## Mg7Zn2Al2 (C2/m)
r2SCAN-L results
remark: doubtful: it includes the strain energy of another functional's geometry
formation energy from the elements: 0.00 eV/atom

## LaY<sub>4</sub>Al<sub>5</sub> (P4/mmm)
DFT (PBEsol) results
formation energy from the elements: -0.42 eV/atom

## Sr<sub>2</sub>SeBr<sub>2</sub> (R-3m), 2D sheet, thickness 1 layer
r2SCAN+D3(BJ) results
formation energy from the elements: -2.47 eV/atom

## HfTi<sub>2</sub>Fe<sub>3</sub>Rh<sub>3</sub>Ga<sub>3</sub> (Imm2)
DFT (LDA) results
remark: doubtful: it includes the strain energy of another functional's geometry
formation energy from the elements: -0.71 eV/atom

## La2WN4 (Fddd)
r2SCAN+SOC results
remark: doubtful: it includes the strain energy of another functional's geometry
formation energy from the elements: -1.40 eV/atom

## Ca<sub>4</sub>CuAg<sub>3</sub>Co<sub>2</sub>O<sub>4</sub>S<sub>4</sub> (C222)
BEEF-vdW results
remark: doubtful: it includes the strain energy of another functional's geometry
formation energy from the elements: -1.29 eV/atom

## Ca<sub>2</sub>BiSbO<sub>6</sub> (R-3)
DFT (r2SCAN) results
formation energy from the elements: -2.22 eV/atom

## MgAg2SiTe2S2 (C2)
r2SCAN+D4 results
remark: doubtful: it includes the strain energy of another functional's geometry
formation energy from the elements: -0.54 eV/atom

## Ag<sub>2</sub>HgSiS<sub>3</sub>Se (Cm)
DFT (PBEsol) results
formation energy from the elements: -0.32 eV/atom

## AsSb<sub>3</sub>P<sub>2</sub> (Cm)
rev-vdW-DF2 results
formation energy from the elements: 0.09 eV/atom

## Ba<sub>2</sub>Y<sub>2</sub>Bi<sub>2</sub>S (I4/mmm)
DFT (r2SCAN) results
formation energy from the elements: -1.40 eV/atom

## NbSnS2Se2 (C2/m), sheet, 1 layer
r2SCAN+D3(BJ) results
formation energy from the elements: -0.66 eV/atom

## Sc<sub>6</sub>Te<sub>5</sub> (C2/m)
PET-OMat-S (machine-learned potential) results
formation energy from the elements: -0.94 eV/atom

## MgScAu2 (Fm-3m)
hybrid DFT (HSE06) results
remark: doubtful: it includes the strain energy of another functional's geometry
formation energy from the elements: -0.76 eV/atom

## Mg2Au3Ag3Hg (Cm)
DFT (r2SCAN) results
formation energy from the elements: -0.25 eV/atom

## CdHg<sub>5</sub>O<sub>6</sub> (P-1)
r2SCAN+D3(BJ) results
formation energy from the elements: -0.53 eV/atom

## ordered Ba<sub>1.5</sub>Sr<sub>0.5</sub>SnO<sub>4</sub> (Cm)
SevenNet-l3i5 (machine-learned potential) results
formation energy from the elements: -2.34 eV/atom

## HfSc<sub>2</sub>Ru<sub>2</sub>Ga (I4/mmm)
rev-vdW-DF2 results
remark: doubtful: it includes the strain energy of another functional's geometry
formation energy from the elements: -0.66 eV/atom

## PdNiCu<sub>4</sub> (P4/mmm)
PET-OMat-S (machine-learned potential) results
formation energy from the elements: -0.03 eV/atom

## PdRh<sub>2</sub>PtAg<sub>2</sub> (C2/m)
r2SCAN+rVV10 results
formation energy from the elements: 0.10 eV/atom

## Co<sub>6</sub>HfTi<sub>2</sub>Si<sub>6</sub> (Fmmm)
r2SCAN+rVV10 results
formation energy from the elements: -0.62 eV/atom

## PtNi3Ge2 (P4mm)
vdW-DF-cx results
formation energy from the elements: -0.29 eV/atom

## VFe8 (I4/mmm)
MACE-MPA-0 (machine-learned potential) results
formation energy from the elements: -0.04 eV/atom

## AgBC<sub>4</sub>P<sub>2</sub>N<sub>2</sub> (Cmm2)
PET-MAD-S 1.6 (machine-learned potential) results
formation energy from the elements: 0.58 eV/atom

## SrMoF6 (R-3)
DFT (LDA) results
remark: doubtful: it includes the strain energy of another functional's geometry
formation energy from the elements: -3.17 eV/atom

## TiMo<sub>3</sub>Se<sub>2</sub>Te<sub>6</sub> (P3m1)
TPSS results
remark: doubtful: it includes the strain energy of another functional's geometry
formation energy from the elements: -0.45 eV/atom

## Y<sub>2</sub>RuNi (Fm-3m)
DFT (PBEsol) results
formation energy from the elements: -0.32 eV/atom

## Hf<sub>5</sub>TiTe<sub>6</sub> (P-62m)
DFT (r2SCAN) results
formation energy from the elements: -0.75 eV/atom

## Be<sub>2</sub>H<sub>3</sub>BO<sub>5</sub> (P1), 2D sheet, thickness 1 layer
rVV10 results
formation energy from the elements: -1.92 eV/atom

## LaLuGa<sub>2</sub>O<sub>6</sub> (R32)
MACE-MPA-0 (machine-learned potential) results
formation energy from the elements: -2.80 eV/atom

## Pt3PdSe8 (R-3m), sheet, 1 layer
TM results
remark: doubtful: it includes the strain energy of another functional's geometry
formation energy from the elements: -0.28 eV/atom

## NaAlI<sub>4</sub> (I-4)
MS1 results
remark: doubtful: it includes the strain energy of another functional's geometry
formation energy from the elements: -1.06 eV/atom